Calculations on the CaCoF4(0 0 1) surface [#88] (t_film = 5.5 Å) with DFT-r2SCAN yield a largest spin moment on one atom of 2.600 μB.